Simulation summary

FeNiB2 in Amm2, (010) surface plane, 4.3 Å thick film by PBEsol -> surface energy 3.40 J/m2
ordered Mg0.125Zn0.875O in Amm2 by r²SCAN -> calculated widest gap near the Fermi level 1.404 eV, calculated gap between filled and empty levels 1.404 eV
PtPdCo2Si4 in Pm by MACE-MPA-0 (machine-learned potential) -> formation energy -0.59 eV/atom
InAl2N2As in P3m1, (11-20) surface plane, 7.0 Å thick film by r2SCAN+D3(BJ) -> surface energy 0.82 J/m2
FePtNi2 in Cmmm by r²SCAN (remark: doubtful: it includes the strain energy of another functional's geometry) -> formation energy -0.14 eV/atom
InGaAlSb3 in P3m1, neutral Sb(i), supercell size: 24 atoms, reference: pure elements by PBEsol (remark: doubtful) -> formation energy 2.18 eV
Hf4C3N in R-3m, (11-20) surface plane, 6.6 Å thick film by LDA (remark: doubtful: it includes the strain energy of another functional's geometry) -> surface energy 3.71 J/m2
copper indium selenide (CuInSe2) in Pmn2_1, (100) surface plane, 4.1 Å thick film by HSE06 -> calculated band gap 1.36 eV; vs experiment: bulk CuInSe2 (phase not stated): band gap 1.04 eV (bulk)
AuCuSn2 in Pnnm by SCAN -> density of states within about 0.2 eV of the Fermi level 0.321 states/eV per atom
yttrium nickel borocarbide (YNi2B2C) in I4/mmm, (100) surface plane, 5.3 Å thick film by PBE -> work function 4.05 eV
Au in Fm-3m by PBE -> density of states within about 0.4 eV of the Fermi level 0.318 states/eV per atom, shear modulus (Hill average) 20.46 GPa, Young's modulus (Hill average) 58.64 GPa, elastic constant C11 161.2 GPa, elastic constant C12 137.2 GPa, elastic constant C44 29.22 GPa; vs experiment: shear modulus 27 GPa (fcc), Young's modulus 78 GPa (fcc), C11 186 GPa (single crystal, 298 K, adiabatic), C12 162 GPa (fcc), C44 42 GPa (fcc, 298 K)
Mg3NiF8 in P2/m by PBE (remark: doubtful) -> calculated widest gap near the Fermi level 1.930 eV
ordered KBr0.5I0.5 in P4/mmm by PBE -> lattice constant a 4.189 Å, lattice constant c 8.372 Å, density 3.222 g/cm³, mean distance to the nearest neighbour 3.599 Å, shortest distance between two atoms 3.571 Å
Ta4Nb2CN2 in C2 by PBEsol -> density of states within about 0.4 eV of the Fermi level 0.341 states/eV per atom
Nb2Mo3 in C2/m by PBEsol -> lowest optical phonon at the zone centre (negative if imaginary) 150.8 cm⁻¹
Fe3CoNi2 in C2/m by PBEsol -> net magnetic moment 1.78 μB/atom